First-principles data

Pb3Zr2TiO9 (Pm), under biaxial strain of -0.8% in the (010) plane by r²SCAN => energy relative to the unstrained cell 1.482 meV/atom, mean in-plane stress, positive in tension -1.863 GPa